When Al3GaS4Se2 (space group Cm) is calculated with DSH, the calculated electronic band gap is 4.36 eV. We ran PBEsol on A15 V3Co and found that its calculated electronic band gap is 0.00 eV. When the PtPd5 (100) surface (space group C2/m) (film thickness 9.0 Å) is calculated with r2SCAN+SOC, the calculated electronic band gap is 0.00 eV. We ran mBEEF on a sheet of SnPt2Se6 (space group P-31m) (2 layers) and found that its calculated electronic band gap is 1.58 eV. We ran PBEsol on a film with its surfaces parallel to the (101) planes of PtTe (approximately 14 Å thick, with Se on the outermost Te sites) (remark: doubtful: the gap is so narrow that the bands may be crossed or inverted) and found that its calculated electronic band gap is 0.05 eV. When a film with its surfaces parallel to the (001) planes of ScTiSi (~7 Å thick, indexed on the ordered crystal's axes) is calculated with PBEsol+DMFT, the calculated electronic band gap is 0.00 eV. We ran PBEsol on CdHg3Mg4S2Se6 (space group Cm) and found that its calculated electronic band gap is 0.28 eV. We ran HSEsol on an ultrathin sheet of FeNiTe (space group P-3m1) (2 ML) and found that its calculated electronic band gap is 0.00 eV.